When a free pair of neutral chromium and xenon atoms (lowest electronic state found, relative to the separate atoms) is calculated with scalar-relativistic CCSD(T) (remark: not checked against measurements), the interaction energy at a separation of 3.25 Å is 0.033 eV. We ran scalar-relativistic PBE0 on a free pair of neutral iron and molybdenum atoms (lowest electronic state found, relative to the separate atoms) (remark: not checked against measurements) and found that its interaction energy at a separation of 0.25 Å is 11069.7 eV, its interaction energy at a separation of 0.3 Å is 7190.9 eV, its interaction energy at a separation of 0.35 Å is 4799.5 eV, its interaction energy at a separation of 0.4 Å is 3344.9 eV, its interaction energy at a separation of 0.45 Å is 2390.6 eV and its interaction energy at a separation of 0.5 Å is 1746.2 eV. When a free pair of neutral oxygen and iodine atoms (lowest electronic state found, relative to the separate atoms) is calculated with scalar-relativistic CCSD(T) (remark: not checked against measurements), the interaction energy at a separation of 0.5 Å is 858.1 eV, the interaction energy at a separation of 0.6 Å is 486.3 eV, the interaction energy at a separation of 0.7 Å is 293.2 eV, the interaction energy at a separation of 0.8 Å is 184.8 eV, the interaction energy at a separation of 0.9 Å is 117.3 eV and the interaction energy at a separation of 1 Å is 71.17 eV. We ran scalar-relativistic MP2 on a free pair of neutral chromium and zinc atoms (lowest electronic state found, relative to the separate atoms) (remark: not checked against measurements) and found that its interaction energy at a separation of 1.3 Å is 25.54 eV, its interaction energy at a separation of 1.4 Å is 17.03 eV, its interaction energy at a separation of 1.5 Å is 11.46 eV, its interaction energy at a separation of 1.6 Å is 7.709 eV, its interaction energy at a separation of 1.8 Å is 3.349 eV and its interaction energy at a separation of 2 Å is 1.269 eV. When a free pair of neutral carbon and osmium atoms (lowest electronic state found, relative to the separate atoms) is calculated with scalar-relativistic CCSD(T) (remark: not checked against measurements), the interaction energy at a separation of 0.5 Å is 691.3 eV and the interaction energy at a separation of 0.6 Å is 382.7 eV. When an isolated pair of neutral Ni and Lu atoms (lowest electronic state found, relative to the separate atoms) is calculated with scalar-relativistic r2SCAN (remark: not checked against measurements), the interaction energy at a separation of 0.3 Å is 10822.0 eV, the interaction energy at a separation of 0.35 Å is 7144.8 eV, the interaction energy at a separation of 0.4 Å is 4802.5 eV, the interaction energy at a separation of 0.45 Å is 3327.3 eV, the interaction energy at a separation of 0.5 Å is 2371.7 eV and the interaction energy at a separation of 0.6 Å is 1267.6 eV. We ran scalar-relativistic MP2 on a free pair of neutral sodium and scandium atoms (lowest electronic state found, relative to the separate atoms) (remark: not checked against measurements) and found that its interaction energy at a separation of 0.9 Å is 87.33 eV, its interaction energy at a separation of 1 Å is 61.09 eV, its interaction energy at a separation of 1.1 Å is 42.21 eV, its interaction energy at a separation of 1.2 Å is 29.05 eV, its interaction energy at a separation of 1.3 Å is 20.15 eV and its interaction energy at a separation of 1.4 Å is 13.99 eV. When a free pair of neutral antimony and iodine atoms (lowest electronic state found, relative to the separate atoms) is calculated with scalar-relativistic r2SCAN (remark: not checked against measurements), the interaction energy at a separation of 2.4 Å is -1.847 eV. We ran scalar-relativistic MP2 on an isolated pair of neutral Cs and Ta atoms (lowest electronic state found, relative to the separate atoms) (remark: not checked against measurements; lacks spin-orbit coupling, which matters here) and found that its interaction energy at a separation of 1.2 Å is 139.6 eV, its interaction energy at a separation of 1.3 Å is 94.70 eV, its interaction energy at a separation of 1.4 Å is 64.19 eV, its interaction energy at a separation of 1.5 Å is 43.13 eV, its interaction energy at a separation of 1.6 Å is 28.98 eV and its interaction energy at a separation of 1.8 Å is 12.89 eV. We ran scalar-relativistic MP2 on a free pair of neutral chlorine and krypton atoms (lowest electronic state found, relative to the separate atoms) (remark: not checked against measurements) and found that its interaction energy at a separation of 0.9 Å is 186.2 eV, its interaction energy at a separation of 1 Å is 125.5 eV, its interaction energy at a separation of 1.1 Å is 83.38 eV, its interaction energy at a separation of 1.2 Å is 55.46 eV, its interaction energy at a separation of 1.3 Å is 37.36 eV and its interaction energy at a separation of 1.4 Å is 25.77 eV. When a free pair of neutral hydrogen and manganese atoms (lowest electronic state found, relative to the separate atoms) is calculated with scalar-relativistic MP2 (remark: not checked against measurements), the interaction energy at a separation of 0.25 Å is 392.9 eV, the interaction energy at a separation of 0.3 Å is 261.6 eV, the interaction energy at a separation of 0.35 Å is 178.4 eV, the interaction energy at a separation of 0.4 Å is 124.4 eV, the interaction energy at a separation of 0.45 Å is 88.62 eV and the interaction energy at a separation of 0.5 Å is 64.38 eV. We ran scalar-relativistic PBE0 on a free pair of neutral tin and rhenium atoms (lowest electronic state found, relative to the separate atoms) (remark: not checked against measurements) and found that its interaction energy at a separation of 0.4 Å is 8234.1 eV, its interaction energy at a separation of 0.45 Å is 5691.5 eV, its interaction energy at a separation of 0.5 Å is 4059.4 eV, its interaction energy at a separation of 0.6 Å is 2217.3 eV, its interaction energy at a separation of 0.7 Å is 1269.5 eV and its interaction energy at a separation of 0.8 Å is 745.7 eV. When a free pair of neutral arsenic and krypton atoms (lowest electronic state found, relative to the separate atoms) is calculated with scalar-relativistic r2SCAN (remark: not checked against measurements), the interaction energy at a separation of 1.3 Å is 46.32 eV, the interaction energy at a separation of 1.4 Å is 31.55 eV, the interaction energy at a separation of 1.5 Å is 21.55 eV, the interaction energy at a separation of 1.6 Å is 14.81 eV, the interaction energy at a separation of 1.8 Å is 7.239 eV and the interaction energy at a separation of 2 Å is 3.854 eV. When a free pair of neutral argon and strontium atoms (lowest electronic state found, relative to the separate atoms) is calculated with scalar-relativistic PBE0 (remark: not checked against measurements), the interaction energy at a separation of 0.25 Å is 7536.6 eV, the interaction energy at a separation of 0.3 Å is 4931.6 eV, the interaction energy at a separation of 0.35 Å is 3425.2 eV, the interaction energy at a separation of 0.4 Å is 2469.3 eV, the interaction energy at a separation of 0.45 Å is 1762.5 eV and the interaction energy at a separation of 0.5 Å is 1283.7 eV. When a free pair of neutral titanium and krypton atoms (lowest electronic state found, relative to the separate atoms) is calculated with scalar-relativistic CCSD(T) (remark: not checked against measurements), the interaction energy at a separation of 0.9 Å is 201.2 eV, the interaction energy at a separation of 1 Å is 131.7 eV, the interaction energy at a separation of 1.1 Å is 88.45 eV, the interaction energy at a separation of 1.2 Å is 60.49 eV, the interaction energy at a separation of 1.3 Å is 41.61 eV and the interaction energy at a separation of 1.4 Å is 28.94 eV. When a free pair of neutral boron and osmium atoms (lowest electronic state found, relative to the separate atoms) is calculated with scalar-relativistic r2SCAN (remark: not checked against measurements; lacks spin-orbit coupling, which matters here), the interaction energy at a separation of 1.3 Å is 3.222 eV, the interaction energy at a separation of 1.4 Å is -0.615 eV and the interaction energy at a separation of 1.5 Å is -2.929 eV.